Calculated properties

At the DFT (r2SCAN) level, an O atom (bonded to 3 Ga; 2.69 Å from the defect) at an O vacancy holding one H (charge -1; as H on metal; the missing O was bonded to 2 Ga and 1 Zn; nearest metals Ga at 1.4 Å, Ga at 2.1 Å, Zn at 2.6 Å, Ga at 2.9 Å and Ga at 3.1 Å) in amorphous oxide with a metal composition of In:Ga:Zn = 1:2:1 (remark: such values missed their lab check; a learned potential made the glass; it may ionize in a larger cell; metals trap two of the electrons, and in HSE06 such forms are almost never as stable as charge +1) shows a ¹⁷O quadrupole coupling C_Q (eQV_zz/h) of 6.22 MHz and a η_Q of 0.21.